First-principles data

crystal; symmetry; case; functional; remark; result
solid Cr(C13H15)2 (C13H15 has SMILES CC(C)(C)[c-]1ccc2ccccc21); -; molecular crystal, space group P21/c, 2 formula units per primitive cell; rev-vdW-DF2; this method missed its lab check on differences between like compounds; ΔZPVE (solid → vapor) -2.7 kJ/mol
reaction MoH2Cp2* + H* → MoHCp2* + H2* on Mo(321) precovered with 10.8 H per nm²; -; 1.67 nm² cell; optB88-vdW//rev-vdW-DF2; "the same calculation in rev-vdW-DF2 missed its lab check on clean surfaces' barriers; an adsorbate's ring lies on the surface, and has nearly left its metal; the barrier may be too high, as the path starts above the reactants' lowest state"; transition-state energy relative to the separately adsorbed reactants 2.16 eV
the reaction SiH4* → SiH3* + H* on Ni/Si-terminated NiSi(111) precovered with 1.9 (EtCp) per nm²; -; 1.54 nm² cell; optB88-vdW//rev-vdW-DF2; "the same calculation in rev-vdW-DF2 missed its lab check on clean surfaces' barriers; the saddle has no imaginary mode on a rigid slab; the clean surface's cell may differ in width; the clean surface's value is doubtful; it binds differently on the clean surface"; change in transition-state energy from the clean surface, with both energies relative to the gas -0.03 eV
BP; F-43m; C on P's site at the coherent twin boundary on (111), a rotation twin, charge -1; r2SCAN (VASP); -; "Bader charge of C at the site nearest the fault plane -1.9 e; minimum C–B separation for the site nearest the fault plane 1.714 angstrom; C off-site displacement (site nearest the fault plane) 0.01 angstrom; QTAIM charge of C at a site remote from the fault -2.0 e; smallest carbon–boron separation well away from the fault 1.716 angstrom; off-center displacement of C far from the fault 0.00 angstrom"
bare Ge(100), with buckled dimers (p(2×2)); -; "band of the scissor of CH2 bonded to C and N (mixed with the antisymmetric deformation of CH3 bonded to N; antisymmetric deformation of CH3 bonded to C; 4 modes per cell) at the reacting site after the step Hf(NEtMe)4 → Hf(NEtMe)3* + NEtMe*, 1.3 nm² cell"; r2SCAN+rVV10; the product may have lower forms; "intensity-weighted ⟨ν̃_harm⟩ 1475 cm-1; harmonic wavenumber after deuteration (H → D) 1080 cm-1"
SiI adsorbed on the Si-terminated NbSi2(10-12) surface precovered with 15.6 Si atoms/nm²; -; 1.53 nm² cell; rev-vdW-DF2; "the surface itself rearranges; an adsorbed state may be short-lived; the layer has a lower arrangement that the search missed; the layer is metastable"; "minimum Si-Si bond length between adsorbate and surface 2.46 angstrom; silicon–iodine bond length in the adsorbate 2.50 angstrom"
hafnon (HfSiO4); -; Si-Al pair (SiHf–AlSi), charge -2, spin 1/2, about C1 symmetry, nucleus: O with 1 Si at 1.60 Å and 1 Hf at 2.14 Å, 2.42 Å from the atom with the most spin; hybrid DFT (HSE06); -; p-projected spin magnetization within the atom's PAW sphere 0.036 electrons
interstitial oxygen in the asymmetric Σ17 (1 -5 5)/(-7 -1 1) boundary with 61.9° misorientation in fluorite-structured CoSi2; -; site ranked 26 of 77 from the most stable by a learned potential, 0.99 solute atoms per nm²; RPBE; "not checked against measurements; may depend on the cell's size"; impurity segregation energy measured from its most stable position in bulk CoSi2 (negative if trapped) -0.10 eV
Mg diffusion along the Σ3 (111)[1-10] symmetric tilt grain boundary in fcc Al; -; -; DFT (r2SCAN); this method missed its lab check; "energy of substitutional Mg above the most favourable Mg configuration there 0.00 eV; relative energy of the substitutional Mg–vacancy pair on Al sites, referenced to the most stable Mg state there 0.66 eV"
non-crystalline InGaZnO4 bearing 6.9 surface OH groups per nm²; -; "reaction O-H* + InMe2(dmp) → O-InMe(dmp)* + CH4 (first ligand exchange; dmp = 3-dimethylaminopropyl), 1.16 nm² cell"; r2SCAN+rVV10; "not checked against measurements; one patch of a glass that a learned potential made"; "final-state energy with the by-product desorbed, referenced to the isolated reactants -2.08 eV; ΔE_rxn from separated reactants to products still adsorbed on the surface -2.38 eV; volatile by-product desorption energy 0.31 eV"
hydroxylated α-Al2O3(0001) with a bridging OH density of 15.3 nm⁻²; -; "gain peak (mostly the O-H stretch of hydrogen-bonded OH bonded to two Al; the higher in wavenumber of 2 such) in the infrared difference spectrum (after less before, reacting groups only, field normal to the surface, 20 cm-1 line width) of the step O-SiMe3* + ZnEt2 → O-ZnEt* + SiMe3Et (earlier: SiMe3(NMe2) binds at O-H and loses NMe2 as HNMe2), 1.4 nm² cell"; r2SCAN+rVV10; "not checked against measurements; the product may have lower forms"; IR intensity increase ΔI per cell, as one line of the same peak height 1.1 km/mol
freestanding Hf0.5Zr0.5O2 membrane with (101) faces and 8 cation layers, derived from the polar oIII polymorph (Pca2_1); -; polar axis c, Hf and Zr in alternate planes, with 2 H2O taken up on each face per 37 Å² cell; one-shot HSE06 on r2SCAN+rVV10 orbitals and geometries; "not checked against measurements; it may have no barrier to the lower form; sensitive to the arrangement of H; only metastable; the k-mesh can miss a band edge"; "electron affinity χ of the positively poled surface, referenced to the bulk conduction band minimum -0.05 eV; electron affinity of the P− face measured from the bulk EC 1.95 eV"